DFT results

[DFT (r2SCAN)] low-density amorphous InGaZnO₄ (5.24 g/cm³), O atom (bonded to 1 In and 2 Zn; 2.63 Å from the defect) at interstitial H (charge -1; as a hydroxyl; nearest metals In at 2.4 Å, In at 2.5 Å, Zn at 2.6 Å, Zn at 2.8 Å and Ga at 3.1 Å) (remark: not checked against measurements; a learned potential made the glass; metals trap two of the electrons, and in HSE06 such forms are almost never as stable as charge +1; includes a lasting rearrangement of the glass; without the cell's charged background, about 0.2 eV higher per unit of positive charge; with the core hole its sign may differ): initial-state O 1s binding-energy shift (relative to its element's mean in the defect-free film) = -0.54 eV, initial-state O 1s binding-energy shift (relative to the same atom without the defect) = -0.31 eV